monoclinic SnSi₄C (Cm) / MACE-MPA-0 (machine-learned potential) / average volume per atom: 20 Å³/atom
InGaSe2 (P3m1) / HSEsol / calculated E_g (direct): 1.042 eV
rock-salt HfN (Fm-3m), -1.5% biaxial strain in the (001) plane, other dimensions held / PET-OMat-S (machine-learned potential) / lowest optical phonon frequency at Γ (imaginary shown as negative): 477.3 cm⁻¹
hexagonal NbWMo₂S₈ (P6̄m2), external pressure of 1 GPa / DFT-LDA / average volume per atom: 17 Å³/atom
LiBiTiSnO6 (R3), +2.25% uniaxial strain along [11-20] / revTPSS / m_e*: 1.64 mₑ
hexagonal Be₂YN₂Cl (P6̄m2) / GGA-PBEsol / m_e*: 1.03 mₑ
tetragonal KGaSe₂ (I4̄2d), biaxially strained by +2.4% in the (001) plane / r²SCAN / strain along the (001) plane normal: -3.315 %
tetragonal Ba₃Sn₂ (P4₃2₁2), -1% uniaxial deformation along [001] / r²SCAN (remark: doubtful: the k-points may have missed a band edge, or a crossing of bands) / calculated band-gap energy: 0.6 eV
CdGaAlSe4 (I-4) / GGA-PBEsol / average volume per atom: 25 Å³/atom
monoclinic RuPdSi₂ (P2₁) / PET-OMat-S (machine-learned potential) / E_form: -0.6 eV/atom
InSe, sheet / HSE / calculated band-gap energy: 2.6 eV
tetragonal Ta₂Mo₂TiC₅ (I4/mmm) / SevenNet-l3i5 (machine-learned potential) (remark: without LO-TO splitting) / highest optical phonon frequency at Γ: 714 cm⁻¹